Ti4PtPd (P4/mmm) was studied in PET-OMat-S (machine-learned potential), where its lowest optical phonon frequency at Γ (imaginary shown as negative) equals 84.15 cm⁻¹.